Computed values

Task: estimate the GGA-PBE result for Sc substituting for Sn in HfSnSi2O8 (space group I-4m2) (1 in 4).
Answer: cell parameter a 6.616 Å, lattice constant c 6.046 Å, mean dopant-site bond length (CN = 8) 2.238 Å and relative change in volume per atom 0.259 %

Q: What does rVV10 give for Al_Hg (next to 1 Se and 5 Te) in Hg1 Se1 Sn1 Te1 (space group Pm, No. 6) (-1.6% biaxial strain in the (100) plane ({100} in the parent tetragonal cell), 1/8 doping)?
A: The cell parameter a is 4.400 Å, the unit-cell edge length b is 4.261 Å, the lattice constant c is 12.33 Å, the mean dopant-site bond length (CN = 6) is 2.888 Å and the relative change in volume per atom is -0.670 %.

Task: estimate the GGA-PBEsol result for aluminum tin oxide (Al₄SnO₈) (space group C2/m, No. 12).
Answer: cell parameter a 11.67 Å, unit-cell edge length b 3.008 Å, lattice constant c 9.379 Å and cell angle beta (conventional cell) 123.0 deg

Q: What does GGA-PBE give for a (110)-oriented film of O2 Si1 (slab thickness of about 12 Å)?
A: The cell parameter a is 2.693 Å, the unit-cell edge length b is 5.987 Å, the mean nearest-neighbour (NN) spacing is 1.740 Å and the thickness between the outermost atoms is 11.44 Å.